Calculated properties

Compound	Space group	Method	Density of electronic states g(E) within roughly 0.4 eV on either side of the Fermi level [states/eV per atom]
InAs	Cmcm, orthorhombic	WC	0.387